Simulation summary

Sb (space group Pm-3m) (started as Pm-3m) was studied in r2SCAN+D4, where its bulk modulus B equals 65 GPa. In experiments on Sb (R-3m), the bulk modulus is 38.3 GPa (298 K, isothermal).